Computed values

DFT-PBEsol run on (11-20) Al2CS surface (space group R3m), 5.1 Å film finished: mean nearest-neighbor separation = 1.999 Å, height difference between the highest and lowest nuclei in the film = 3.813 Å, smallest interatomic separation = 1.854 Å
HSE06@PBE run on (101) PtS surface (space group P4_2/mmc), 12.1 Å film finished: calculated Eg = 1.3 eV; vs measured: bulk PtS (P42/mmc): band gap = 0.64 eV (thermal gap)
rev-vdW-DF2 run on SnGeSb4Te8 (space group C2/m), freestanding sheet, 2 layers finished: mean nearest-neighbor separation = 3.022 Å, thickness between the outermost atoms = 24.80 Å, average interlayer distance d = 13.77 Å
DFT-PBE run on Ni, Pt_Ni center, 1 in 27 finished: unit cell dimension a = 3.541 Å, average distance from the dopant site to its 12 nearest neighbors = 2.541 Å, volumetric strain based on volume per atom = 2.092 %
optB88-vdW run on Ta2PdS4Se2 (space group Cm) finished: DOS within ~0.4 eV of EF = 0.174 states/eV per atom
r2SCAN+D3(BJ) run on AlGaP2 (space group P3m1), neutral V_Ga center, 36-atom cell, from the pure elements (remark: doubtful: it includes the strain energy of another functional's geometry) finished: formation energy = 4.9 eV
HSEsol run on (111) Si surface, 15.7 Å film, hydrogen-capped finished: calculated Eg = 1.5 eV; vs measured: bulk Si (diamond, Fd-3m): band gap = 1.11 eV (298 K)
DFT-r2SCAN run on TiHfZrSr3O9 (space group Amm2) finished: mean Hf–neighbor distance (6 nearest neighbors) = 2.052 Å
AM05 run on lautite (CuAsS), Ni_Cu center, 1 in 8 finished: DOS within ~0.4 eV of EF = 0.189 states/eV per atom
DFT-HSE06 run on ZrO2 (space group P42/nmc), (100) surface, 9.1 Å film finished: calculated Eg = 4.3 eV; vs measured: bulk ZrO2 (tetragonal, P42/nmc): band gap = 5.8 eV
DFT-PBEsol run on antiperovskite AlSc3N, neutral Al_N center, 40-atom cell, from the pure elements finished: formation energy = 9.5 eV
DFT-PBE run on (010) TiNb3O8 surface (space group Cmmm), 10.4 Å film finished: mean nearest-neighbor separation = 1.959 Å, height difference between the highest and lowest nuclei in the film = 9.526 Å, smallest interatomic separation = 1.830 Å
DFT-PBEsol run on InAs, (110) surface slab, about 9 Å thick finished: unit cell dimension a = 4.304 Å, cell length b = 6.087 Å, mean nearest-neighbor separation = 2.618 Å, thickness between the outermost atoms = 7.019 Å
DFT-PBEsol run on (100) GaIn4Te5 surface (space group C2/m), 12.4 Å film finished: work function φ = 4.3 eV
rev-vdW-DF2 run on BPS4 (space group I222), Ge_P center, under +2.4% of biaxial strain in the (001) plane, 25% Ge (remark: doubtful) finished: lattice parameter c = 8.487 Å
rev-vdW-DF2 run on TaMo4 (space group I4/m), (110) surface, 14.9 Å film finished: DOS within ~0.2 eV of EF = 0.596 states/eV per atom
DFT-PBEsol run on (110) beta-Y2Si2O7 surface (space group C2/m), 16.1 Å film finished: calculated Eg = 4.3 eV
GFN1-xTB (tight binding) run on NbW2Mo3S6Se6 (space group P-62m) finished: compression modulus = 49 GPa
DFT-PBEsol run on ScAlP2 (space group P3m1), Si substituting for P (next to 1 Al and 3 Sc), 5.56% Si finished: calculated largest Eg near the Fermi energy = 0.822 eV, calculated gap between the highest occupied and lowest unoccupied levels = 0.000 eV
DFT-r2SCAN run on (311) SrB6 surface (space group Pm-3m), 3.8 Å film finished: surface energy = 2.2 J/m2
PBEsol+D3 run on CuAu-ordered GaAlAs2, neutral Al_Ga center, 64-atom cell, from the pure elements (remark: doubtful: it includes the strain energy of another functional's geometry) finished: formation energy = -0.2 eV
revPBE run on La2Zr2O7 (space group Fd-3m), N substituting for O (next to 4 La), 1 in 28 finished: M_tot per cell = 1 μ_B, largest local spin magnetic moment μ_spin = 0.678 μ_B
BLYP run on (001) rock-salt LaSe surface, 9.2 Å film finished: calculated Eg = 0.0 eV; vs measured: bulk LaSe (NaCl type, Fm-3m): band gap = 0 eV (a metal, no gap)
DFT (LDA) run on TiZrPb2O6 (space group Imm2) finished: directionally averaged hole effective mass (harmonic mean) = 0.476 m_0, ΔE_mix vs. Amm2 PbZrO3 and Amm2 PbTiO3 = 3.825 meV per atom